cubic Mo (Im-3m), free-standing 1.12 nm thick (110) film, thickness of 5 atomic planes
functional: DFT (r2SCAN)
density of states at the Fermi level: 0.668 states/(eV atom)

one Ir atom on free-standing pristine monolayer 1H-MoTe2
functional: HSE06+rVV10 on r²SCAN+rVV10 geometries
remark: not checked against measurements; a trap on the path costs more to leave
activation energy for penetration of the sheet from the site where it lands: 0.43 eV

amorphous indium gallium oxide (In:Ga = 1:5 in atomic ratio) with interstitial chlorine, vs. ½Cl2, Fermi level set to the CB edge, relaxed site structure for q = -1: twofold-coordinated chloride, r(Cl–In) = 2.55 Å and r(Cl–Ga) = 2.65 Å
functional: DFT (r2SCAN)
remark: a learned potential made the glass; not checked against measurements; one site in one model
defect formation energy E^f[X^q] for q = -1: -0.46 eV

chlorine substituting for oxygen in amorphous InGaZnO4 generated with a cooling rate of 270 K/ps, in place of an O atom that was bonded to Ga at 1.82 and 1.84 Å and In at 2.31 Å, Fermi level at the bottom of the conduction band, with 1/2 Cl2 and 1/2 O2 as references
functional: hybrid DFT (HSE06)
remark: a learned potential made the glass; not checked against measurements; one site in one model; may include the glass's own relaxation; includes a lasting rearrangement of the glass
defect formation energy E^f[X^q] for q = -1: 3.03 eV

wurtzite Zn0.67Mg0.33O with aluminum substituted on 8.33% of cation sites and a compensating cation-vacancy concentration of 4.17% of cation sites, 0 GPa, Zn26Mg16Al4O48 quasirandom supercell, single configuration, one polar domain
functional: DFT (PBEsol)
remark: the same calculation in r2SCAN+rVV10 missed its lab check
piezoelectric coefficient d33: 23.5 pm/V
piezoelectric coefficient d31: -9.6 pm/V
piezoelectric coefficient d15: -11.3 pm/V
substrate-clamped piezoelectric response d33,f along c: 11.22 pm/V

single Zr adatom on free-standing monolayer h-BN containing a B monovacancy with its 3 edge atoms substituted by O
functional: RPBE on r²SCAN+rVV10 geometries
remark: not checked against measurements; a trap on the path costs more to leave; the highest hop lies on one face, not in the crossing; assumes that the spin changes freely
activation energy for penetration of the sheet from the site where it lands: 0.68 eV

gaseous Hf(SH)⁺, singlet, cation of: (sulfanyl)hafnium
functional: ωB97X-D3(BJ)
stockholder (Hirshfeld) charge on Hf: 0.92 e
total Hirshfeld charge of the mercapto group: 0.08 e

rock-salt SnAs (Fm-3m), after r2SCAN structural relaxation
functional: r²SCAN + Boltzmann transport with a constant mean free path
remark: this method missed its lab check
295 K ordinary Hall coeff. (low field, − for electrons, + for holes): -2.58 ×10⁻¹⁰ m³/C

Si0.5Ge0.5(100)-(2×1), with one H on each dimer atom, etch step (*Si)2Ge(OH)2 + H2O(g) + H2O(g) → (*Si)Ge(OH)3 + *SiH + H2O(g) (H2O breaking the Ge-Si back bond, with a second H2O as the proton's relay; once the site has reacted with 1 H2O), at the Ge that starts bonded to O at 1.79, O at 1.81, Si at 2.40 and Si at 2.41 Å, whose 2.40 Å bond breaks, 1.22 nm² cell
functional: HSE06-D3(BJ)//r²SCAN+rVV10
remark: not checked against measurements; one random arrangement of the alloy
energy of co-adsorption of both molecules prior to reaction (exothermic negative): -1.04 eV
E(separated products) − E(separated reactants): 0.17 eV
E(separated products) − E(separated reactants) at the best site found: 0.09 eV
energy change on forming the adsorbed products from the separated reactants: -0.27 eV
energy required to desorb the volatile reaction product: 0.44 eV

elementary step SiH2I2* → SiH2I* + I* on the Si termination of tetragonal MoSi2(112) at 12.1 nm⁻² O precoverage, simulation cell of 1.24 nm² in the surface plane
functional: RPBE//rev-vdW-DF2
remark: the layer has a lower arrangement that the search missed; the barrier may be too high, as the path starts above the reactants' lowest state; the surface itself rearranges; the layer rearranges into a higher form than its reference, and a lower one may exist; may include a further rebuilding of the surface; it binds differently on the clean surface
coverage-induced shift of the transition-state energy from its clean-surface value, both relative to the gas phase: 3.49 eV

the reactant complex of the gas-phase ligand exchange Si(OCH3)4 + AlH3 → SiH(OCH3)3 + AlH2(CH3O), singlet
functional: ωB97X-D3(BJ)
molar entropy at 298 K and 1 bar referenced to the isolated reactants: -142.4 J/(mol K)
Σq_Hirshfeld (atoms of reactant 1): 0.30 e

Σ33(225)[1-10] STGB in an fcc gold bicrystal
functional: DFT (r2SCAN)
remark: a lower structure may exist; may depend on the cell's size
distance from the centre of the largest interstitial void to the nearest atomic nucleus: 2.25 angstrom